Computed values

diamond cubic Si in Fd-3m, Al on Si's site next to N on Si's site, in its lowest form at each charge
functional: HSE06
remark: a charge isn't stable at this strain
formation enthalpy change ΔH_f of the defect (q = -1, E_F = E_VBM) at -1.5% hydrostatic volumetric strain: -139 meV
ΔE_f at -2% biaxial strain in the (001) plane, lowest-energy defect orientation, q = -1, E_F = E_VBM: -443 meV

InGaZnO4 in P2/m, Hf on In's site next to interstitial O, with its cations ordered, in its lowest form at each charge
functional: HSE06
remark: the supercell may bias an open shell's anisotropy; not checked against measurements
formation enthalpy change ΔH_f of the defect (q = +2, E_F = E_VBM) at -1.5% hydrostatic volumetric strain: 259 meV
formation enthalpy change ΔH_f of the defect (q = +2, E_F = E_VBM) at +1.5% hydrostatic volumetric strain: -253 meV
E_form(ε_biax = -2%) − E_form(ε_biax = 0), (001) plane, q = +2, E_F = E_V: -290 meV
formation energy change ΔE_form at the VBM for defect charge +2 (uniaxial stress ∥ [100], -1% strain): 5 meV
formation energy change ΔE_form at the VBM for defect charge +2 (uniaxial stress ∥ [100], +1% strain): -6 meV